Calculated properties

1. GaN, nearest-neighbor Mg_Ga–Mn_Ga pair, charge 0, spin 3/2, about Cs symmetry, nucleus: Ga with 4 N at 1.94 to 1.95 Å, 3.22 Å from the atom with the most spin, mean of 2 alike: PBEsol on HSE06 geometries e²qQ/h for ⁶⁹Ga 5.09 MHz, ∫(ρ↑ − ρ↓) dV over the atom's Voronoi cell 0.017 electrons
2. beta-Ga2O3 (C2/m), Ca on Ga's site next to N on O's site, charge +3, spin 1/2, on the O site with 3 Ga at a mean 1.91 Å and the Ga site with 6 O at a mean 2.00 Å, about C1 symmetry, nucleus: Ga with 4 O at 1.78 to 2.02 Å, 2.76 Å from the atom with the most spin: PBEsol on HSE06 geometries e²qQ/h for ⁶⁹Ga 57.0 MHz, ∫(ρ↑ − ρ↓) dV over the atom's Voronoi cell 0.012 electrons